DFT results

A (10-10)-oriented surface of Zr-Ir-Rh-Ga compound Zr3Ir2RhGa3 (space group P-62m, no. 189) (12.4-Å-thick slab) was studied in HISS, where its density of states within about 0.2 eV of the Fermi level equals 0.431 states/eV per atom.
Within AM05, an As-for-Si substitution (As_Si) (site 2 of 3) in GeSi6 (space group I4_1/amd, no. 141) (8.33% As-doped) is found to have a theoretical gap between filled and empty levels of 0.000 eV.
Within HSE, a neutral Ga-on-In antisite defect (Ga_In) (site 1 of 2) in In4GaTe3Se2 (space group C2/m, no. 12) (30 atoms/cell) is found to have a density of states within about 0.4 eV of the Fermi level of 0.384 states/eV per atom.
Within HISS, Cr2Co5Ir (space group I4/mmm) (remark: doubtful: the cell isn't fully relaxed) is found to have a volume of 13.3 Å³ per atom.
Within optPBE-vdW, a Ga-for-Hg substitution (Ga_Hg) in HgPo (space group P3_121, no. 152) (1 of 12 replaced) (remark: doubtful: it includes the strain energy of another functional's geometry) is found to have a substitution energy of -0.02 eV.
Cd4Hg4TeS7 (space group P1, no. 1) was studied in r²SCAN, where its hole mass (harmonic mean over directions) equals 0.188 m_e and its energy of mixing from CdHgS2 and CdHgTe2 in the I-42d structure equals 14.35 meV/atom.
A (110)-oriented surface of TiWN (titanium tungsten nitride) (space group I4_1md, no. 109) (8.9-Å-thick slab) was studied in r²SCAN+SOC, where its surface energy equals 3.06 J/m².
A (110)-oriented surface of ScZr4N5 (scandium zirconium nitride) (space group I4/m, no. 87) (10.1-Å-thick slab) was studied in r²SCAN+SOC (remark: doubtful: it includes the strain energy of another functional's geometry), where its surface energy equals 2.39 J/m².
Within HSE06+D3(BJ), Ti2Cl3Br3 (space group P-62m, no. 189) (remark: doubtful) is found to have a theoretical widest gap near the Fermi level of 1.636 eV.
An O-for-C substitution (O_C) in Ti3AuC (titanium gold carbide) (space group Pm-3m, no. 221) (1 of 8 replaced) was studied in MS-B86bl (remark: doubtful: it includes the strain energy of another functional's geometry), where its substitution energy equals -3.15 eV.
Within HSE, a (010)-oriented surface of Li2Ba2ZrS5 (lithium barium zirconium sulfide) (space group C2/m, no. 12) (8.0-Å-thick slab) is found to have an ionization potential of 5.49 eV.
the Zr-Ir-Co compound ZrIrCo (space group Imma, no. 74) was studied in MACE-MPA-0 (machine-learned potential), where its volume equals 15.4 Å³ per atom.
A neutral missing Ba atom (v_Ba) (site 2 of 2) in Ba3Fe2SnO9 (barium iron tin oxide) (space group P4/mmm, no. 123) (30 atoms per supercell, pure elements as reference) was studied in SCAN (remark: doubtful: it includes the strain energy of another functional's geometry), where its defect formation energy equals 9.89 eV.
Within r²SCAN, the Sc-Cu-Ga compound ScCuGa2 (space group P4/mmm, no. 123) is found to have a lattice constant a of 3.994 Å and a lattice constant c of 3.981 Å.
Within PBEsol+DMFT, NiSnSb (nickel tin antimonide) (space group Pmn2_1, no. 31) is found to have a largest lasting moment of a d shell in the paramagnet of 0.025 μB and a largest instantaneous moment of a d shell of 0.966 μB.
Within HSE, Sr2Ag2ZrS5 (space group C2/m) is found to have a volume of 22.6 Å³ per atom.